Computed values

According to r²SCAN, Y3Mg3Pt2Au (P-62m) has an unscreened plasma frequency of 3.60 eV, an rms Fermi velocity ⟨v_F²⟩^(1/2) of 3.60 ×10⁵ m/s, a λ × ρ_0 of 16.0 ×10⁻¹⁶ Ω m², a lowest Drude plasma frequency of 2.74 eV, a maximum plasma energy ħω_p of 4.87 eV and a ρ_0λ along the best axis of 8.72 ×10⁻¹⁶ Ω m².